r2SCAN meta-GGA gives the boron interstitial in IrO₂ (P4₂/mnm, no. 136) (ground-state configuration, B adjacent to 4 O) a B vibrational energy ħω (lowest of three modes, frozen host lattice) of 89 meV, a B vibrational energy ħω (middle of three modes, frozen host lattice) of 101 meV and a highest vibrational mode energy ħω of B (host atoms fixed) of 101 meV.
r2SCAN meta-GGA gives Bᵢ migration in WN (Pm3̄m, no. 221) (at the highest-energy saddle point for 3D diffusion, B coordinated by 1 N) a lower B vibrational frequency ħω normal to the jump path in a rigid host lattice of 94 meV and a vibrational quantum of B for the higher of two modes orthogonal to the reaction coordinate (rigid host) of 128 meV.
r2SCAN meta-GGA gives boron trapped by the silicon vacancy in Ti₅Si₃ (P6₃/mcm, no. 193) (B in 9-fold Ti coordination) a B vibrational energy ħω (lowest of three modes, frozen host lattice) of 42 meV, a B vibrational energy ħω (middle of three modes, frozen host lattice) of 46 meV and a highest vibrational mode energy ħω of B (host atoms fixed) of 52 meV.